DFT results

According to r2SCAN, Sc in fcc Ir at the Σ = 11 symmetric tilt boundary, GB plane (113), rotation axis [11̄0] (optimal segregation site, A = 0.86 nm² per solute atom) has a r_min(Sc–Ir) measured from the solute of 2.75 angstrom, a Bader charge of the Sc solute of 1.63 e and a Sc solute Voronoi volume of 15.5 Å^3.